Crystal  Case  Functional  Average length of the bonds to the host lattice formed by arsenic in the topmost atomic plane [Å]  avg. As-host bond length (As in atomic layer 2) [Å]  Average arsenic–host bond length (arsenic in the third atomic layer) [Å]  Mean length of the As atom's bonds to the host (in the fourth atomic layer) [Å]  Mean length of the As atom's bonds to the host (in the eighth atomic layer) [Å]  Mean length of the As atom's bonds to the host (in the top atomic layer, without that site's H) [Å]
H-terminated Si(111)  neutral As atom on Si's site, surface cell area 1.15 nm²  r2SCAN+rVV10  2.41  2.40  2.42  2.42  2.42  2.40